DFT results

crystal & case & method & remark & result \\
\hline
amorphous SiO2 with one OH group to six Si (modelled as Si36O75H6) & reaction Si-O + HCl → Si-Cl + H-O of one molecule with one Si-O bond, at one 1.61 Å bond picked for a low product, with the attacked Si bonded to 4 O, and the leaving O to 2 Si at an angle of 141° to the bond & rev-vdW-DF2 on r2SCAN+rVV10 geometries & the same calculation in r2SCAN+rVV10 missed its lab check on reaction energies; the glass is a bond-switching model & reaction energy ΔE referenced to the isolated molecule and the bare glass, negative if favorable -0.28 eV \\
OH-terminated amorphous SiO$_2$ (4.1 OH nm⁻²) & reaction O-H* + MoOF4 → O-MoOF3* + HF at a full inhibitor layer of (dimethylamino)trimethylsilane (bound by SiMe3(NMe2) + H* → SiC3H9* + C2H7N; 2.8 per nm²), 1.45 nm² surface unit cell & r2SCAN+rVV10 & not checked against measurements; one patch of a glass that a learned potential made; the slab has a lower form & energy change of reaction from isolated reactants to adsorbed products 0.21 eV; ΔE, separated reactants → separated products 0.20 eV \\
surface reaction CH$_3$C(CH$_3$)NC(CH$_3$)NC(CH$_2$)CH$_2$(ads) + O(ads) → CH$_3$C(CH$_2$)NC(CH$_3$)NC(CH$_2$)CH$_2$(ads) + OH(ads) on Cu(111) & - & RPBE//rev-vdW-DF2 & not checked against measurements & energy of reaction with all species adsorbed separately -0.02 eV \\
the reaction cyclo[CH2CH2CH2CHCHCH]* → chd* + H* on Mo(110) & chd: 1,3-cyclohexadiene & optB88-vdW//rev-vdW-DF2 & not checked against measurements & energy of reaction with all species adsorbed separately -0.38 eV \\
SiCl₂CH₃* dissociation to SiClCH₃* + Cl* at the (111) surface of nickel & - & RPBE//rev-vdW-DF2 & not checked against measurements & energy of reaction with all species adsorbed separately -0.45 eV \\
reaction Ta((CH3)3CN)(N(CH3)2)3(NH)* → Ta((CH3)3CN)(HN(CH3)2)(N(CH3)2)2N* on N-terminated ε-TaN(10-11) & - & rev-vdW-DF2 & this method puts whole depositions too far uphill & energy of reaction with all species adsorbed separately 0.13 eV \\
the reaction SiH3SiH2* → SiH3* + SiH2* on Co/Si-terminated CoSi2(110) & - & r2SCAN+rVV10//rev-vdW-DF2 & not checked against measurements; a bond is so stretched that an adsorbate may be little more than its pieces & energy of reaction with all species adsorbed separately -0.15 eV \\
OH-terminated amorphous Al$_2$O$_3$ (7.2 OH nm⁻²) & reaction Hthd → thd* + H* (by O-H scission; Hthd = 2,2,6,6-tetramethyl-3,5-heptanedione (enol)), 2.22 nm² surface unit cell & r2SCAN+rVV10 & not checked against measurements; one patch of a glass that a learned potential made; the slab has a lower form & energy change of reaction from isolated reactants to adsorbed products -0.69 eV \\